DFT results

PBEsol predicts that randomly placed P atoms on Al sites in NiAl [Pm-3m] (2.8 per 100 lattice sites, or 6% of the Al sites) has a typical P–P nearest-neighbor distance of 4.41 Å, a typical dNN(P→Al) of 2.87 Å, a typical dNN(P→Ni) of 2.33 Å, a typical Al–Al nearest-neighbor distance of 2.82 Å, a typical dNN(Al→Ni) of 2.46 Å and a typical Ni–Ni nearest-neighbor distance of 2.82 Å.